Calculated properties

According to r2SCAN meta-GGA, a (001)-oriented surface of Ti$_{2}$Rh in Cmcm (t$_{film}$ = 4.3 Å) has a mean NN distance of 2.512 Å, a film thickness measured between the outermost atomic centers of 2.263 Å and a minimum atomic pair distance r$_{min}$ of 2.489 Å. At the revTPSS level, ordered MgSe$_{0.5}$S$_{2.5}$ in C2/c (remark: doubtful: it includes the strain energy of another functional's geometry) shows a formation energy from the elements of -0.51 eV per atom.